{"formula": "Li2AgAlB4", "sg": "R-3m, no. 166", "xc": "r2SCAN+rVV10", "enthalpy of formation [eV/atom]": -0.2}